First-principles data

[transition-state theory on HSE06-D3(BJ)//r²SCAN+rVV10] α-cristobalite SiO2(101) terminated by 4.9 non-geminal single silanol groups per nm², reaction O-SbI2* + H2O → O-SbI(OH)* + HI (co-reactant's ligand exchange; following O-H* + SbI3 → O-SbI2* + HI; the grafted Sb is bonded to one O of the surface), 1.63 nm² simulation cell (remark: r2SCAN+rVV10 missed its lab check on barriers; a lower path may exist; the products lie above the transition state): log10 of the rate constant of crossing the barrier in s⁻¹ (from the adsorbed state, 300 °C) = 2.7, log10 of the rate constant of crossing the barrier in s⁻¹ (from the adsorbed state, 400 °C) = 4.0
[transition-state theory on rev-vdW-DF2//r²SCAN+rVV10] β-Si3N4(0001) with 6.0 NH2 and 6.0 NH per nm², reaction N-AlMeCl* + N2H4 → N-AlCl(NHNH2)* + CH4 (co-reactant's ligand exchange; following N-H* + AlMe2Cl → N-AlMeCl* + CH4; the grafted Al is bonded to one N and two NH2 of the surface), 1.50 nm² cell (remark: r2SCAN+rVV10 missed its lab check on barriers): log10 of the rate constant of crossing the barrier in s⁻¹ (from the adsorbed state, 300 °C) = 0.3, log10 of the rate constant of crossing the barrier in s⁻¹ (from the adsorbed state, 400 °C) = 2.0